DFT results

Within r²SCAN, an O atom (bonded to 1 In, 1 Ga and 2 Zn; 3.49 Å from the defect) at an O vacancy holding one H (charge -1; as H on metal; the missing O was bonded to 2 In and 1 Zn; nearest metals In at 2.0 Å, In at 2.1 Å, Zn at 2.4 Å, Ga at 2.8 Å and Ga at 2.9 Å) in amorphous InGaZnO4 (a-InGaZnO4) (remark: such values missed their lab check; a learned potential made the glass; metals trap two of the electrons, and in HSE06 such forms are almost never as stable as charge +1) is found to have a ¹⁷O quadrupolar coupling constant C_Q of 1.66 MHz and a η (EFG) of 0.76.

Within HSE06 on r2SCAN geometries, an O atom (bonded to 2 Ga and 1 Zn; 2.93 Å from the defect) at interstitial H (charge -1; as H on metal; nearest metals Ga at 1.6 Å, Ga at 2.5 Å, Zn at 2.8 Å, Zn at 2.9 Å and Zn at 3.4 Å) in amorphous In-Ga-Zn-O (In:Ga:Zn = 1:3:2) (remark: such values missed their lab check; a learned potential made the glass; usually not the lowest form at this charge; includes a lasting rearrangement of the glass) is found to have a ¹⁷O quadrupolar coupling constant C_Q of 6.21 MHz.

An O atom (bonded to 1 In, 1 Ga and 1 Zn at 1.86 to 2.12 Å) in amorphous In-Ga-Zn-O (In:Ga:Zn = 2:1:1) (defect-free, quenched sample 7) was studied in r²SCAN (remark: such values missed their lab check; a learned potential made the glass), where its ¹⁷O quadrupolar coupling constant C_Q equals 3.34 MHz and its η (EFG) equals 0.66.